DFT results

Sr2GeS4 (P21/m), (010) surface by r2SCAN meta-GGA -> surface formation energy 0.36 J/m2